[r2SCAN+rVV10] RbEuBi [P4/nmm]: density of states effective mass for electrons = 0.19 m_e, effective conduction band density of states (300 K) = 2.1e+18 per cm³, energy distance to the next-lowest conduction band with the same spin orientation = 0.00 eV, energy separation to the opposite-spin conduction band minimum = 0.08 eV, hole effective mass mp* = 47 m_e, density of states effective mass of holes = 39 m_e
[r2SCAN+rVV10] silver bismuth telluride (AgBiTe₂) [Pnma]: density of states effective mass for electrons = 0.19 m_e, effective conduction band density of states (300 K) = 2.1e+18 per cm³, energy offset of the second conduction band from the first = 0.11 eV, hole effective mass mp* = 0.85 m_e, density of states effective mass of holes = 2.2 m_e, valence-band effective DOS at 300 K = 8e+19 per cm³
[r2SCAN+rVV10] C₇H₈Br₂ [P-1]: density of states effective mass for electrons = 4.8 m_e, effective conduction band density of states (300 K) = 2.6e+20 per cm³, energy offset of the second conduction band from the first = 0.00 eV, hole effective mass mp* = 2.8 m_e, density of states effective mass of holes = 3.1 m_e, valence-band effective DOS at 300 K = 1.4e+20 per cm³
[r2SCAN+rVV10] C₁₈H₁₀Cl₂N₂ [P2₁/c]: density of states effective mass for electrons = 9.2 m_e, effective conduction band density of states (300 K) = 7e+20 per cm³, energy offset of the second conduction band from the first = 0.00 eV, hole effective mass mp* = 7.4 m_e, density of states effective mass of holes = 5.1 m_e, valence-band effective DOS at 300 K = 2.9e+20 per cm³